compound  symmetry  case  method  remark  result
4H-silicon carbide  -  Si-site As paired with an interstitial H atom, lowest-energy configuration for each charge state  HSE  the pair may not be bound; not checked against measurements  ΔE^f (q = +2, EF = Ev, hydrostatic, ΔV/V0 = -1.5%) 91 meV; ΔE^f (q = +2, EF = Ev, hydrostatic, ΔV/V0 = +1.5%) -89 meV; formation energy at -2% (001) biaxial strain relative to the unstrained crystal, charge state +2, Fermi level at the valence band maximum 358 meV; formation energy at +2% (001) biaxial strain relative to the unstrained crystal, charge state +2, Fermi level at the valence band maximum -36 meV; change in defect formation energy at -1% strain under uniaxial stress along [100] for charge state +2, most favorable orientation, Fermi level at the VBM 151 meV; change in defect formation energy at +1% strain under uniaxial stress along [100] for charge state +2, most favorable orientation, Fermi level at the VBM -4 meV
monoclinic HfO2  P21/c  Al on Hf's site next to a vacancy of O, in its lowest form at each charge  HSE  the supercell may bias an open shell's anisotropy; not checked against measurements  formation energy change ΔE_form of the defect in charge state 0 for a -1.5% hydrostatic change in cell volume -70 meV; formation energy change ΔE_form of the defect in charge state 0 for a +1.5% hydrostatic change in cell volume 64 meV; change in defect formation energy at -2% biaxial strain in the (001) plane for charge state 0 -283 meV; change in defect formation energy at +2% biaxial strain in the (001) plane for charge state 0 159 meV; strain-induced shift in formation energy for charge state q = 0, uniaxial stress along [100], ε = -1% -14 meV; strain-induced shift in formation energy for charge state q = 0, uniaxial stress along [100], ε = +1% 14 meV
wurtzite aluminum nitride  P63mc  Al-site Ga paired with a vacant N site, lowest-energy configuration for each charge state  HSE  not checked against measurements  ΔE^f (q = -1, EF = Ev, hydrostatic, ΔV/V0 = -1.5%) 41 meV; ΔE^f (q = -1, EF = Ev, hydrostatic, ΔV/V0 = +1.5%) -52 meV; formation energy at -2% (001) biaxial strain relative to the unstrained crystal, charge state -1, Fermi level at the valence band maximum -96 meV; formation energy at +2% (001) biaxial strain relative to the unstrained crystal, charge state -1, Fermi level at the valence band maximum -196 meV; change in defect formation energy at -1% strain under uniaxial stress along [100] for charge state -1, most favorable orientation, Fermi level at the VBM -26 meV; change in defect formation energy at +1% strain under uniaxial stress along [100] for charge state -1, most favorable orientation, Fermi level at the VBM -44 meV
silicon-I  -  interstitial Fe atom, lowest-energy configuration for each charge state  HSE  -  formation energy change ΔE_form of the defect in charge state 0 for a -1.5% hydrostatic change in cell volume 11 meV; formation energy change ΔE_form of the defect in charge state 0 for a +1.5% hydrostatic change in cell volume -10 meV; formation energy relative to the unstrained crystal at -2% biaxial strain in the (001) plane, most stable orientation, defect charge 0 17 meV; formation energy relative to the unstrained crystal at +2% biaxial strain in the (001) plane, most stable orientation, defect charge 0 -20 meV; formation energy at -1% strain under [110] uniaxial stress relative to the unstrained crystal, charge state 0, energetically most favourable orientation 4 meV; formation energy at +1% strain under [110] uniaxial stress relative to the unstrained crystal, charge state 0, energetically most favourable orientation -5 meV
α-alumina  R-3c  Al-site C paired with Al-site C, lowest-energy configuration for each charge state  HSE  the supercell may bias an open shell's anisotropy; not checked against measurements  ΔE^f (q = +3, EF = Ev, hydrostatic, ΔV/V0 = -1.5%) 123 meV; ΔE^f (q = +3, EF = Ev, hydrostatic, ΔV/V0 = +1.5%) -142 meV; formation energy at -2% (001) biaxial strain relative to the unstrained crystal, charge state +3, Fermi level at the valence band maximum -67 meV; formation energy at +2% (001) biaxial strain relative to the unstrained crystal, charge state +3, Fermi level at the valence band maximum 525 meV; change in defect formation energy at -1% strain under uniaxial stress along [100] for charge state +3, most favorable orientation, Fermi level at the VBM -27 meV; change in defect formation energy at +1% strain under uniaxial stress along [100] for charge state +3, most favorable orientation, Fermi level at the VBM 61 meV
HZO  Pc  O-site F paired with O-site F, atomically ordered alloy, global-minimum geometry for each charge state q  HSE  not checked against measurements  ΔE^f (q = -2, EF = Ev, hydrostatic, ΔV/V0 = -1.5%) 114 meV; ΔE^f (q = -2, EF = Ev, hydrostatic, ΔV/V0 = +1.5%) -106 meV; formation energy at -2% (001) biaxial strain relative to the unstrained crystal, charge state -2, Fermi level at the valence band maximum -104 meV; formation energy at +2% (001) biaxial strain relative to the unstrained crystal, charge state -2, Fermi level at the valence band maximum 61 meV; formation energy relative to the unstrained crystal at -1% strain under [100] uniaxial stress, charge -2, Fermi energy at the valence band edge -86 meV; formation energy relative to the unstrained crystal at +1% strain under [100] uniaxial stress, charge -2, Fermi energy at the valence band edge 78 meV
monoclinic zirconia  P21/c  O-site Se, lowest-energy configuration for each charge state  HSE  not checked against measurements  ΔE^f (q = +2, EF = Ev, hydrostatic, ΔV/V0 = -1.5%) 223 meV; ΔE^f (q = +2, EF = Ev, hydrostatic, ΔV/V0 = +1.5%) -241 meV; formation energy at -2% (001) biaxial strain relative to the unstrained crystal, charge state +2, Fermi level at the valence band maximum 279 meV; formation energy at +2% (001) biaxial strain relative to the unstrained crystal, charge state +2, Fermi level at the valence band maximum -402 meV; formation energy relative to the unstrained crystal at -1% strain under [100] uniaxial stress, charge +2, Fermi energy at the valence band edge 83 meV; formation energy relative to the unstrained crystal at +1% strain under [100] uniaxial stress, charge +2, Fermi energy at the valence band edge -88 meV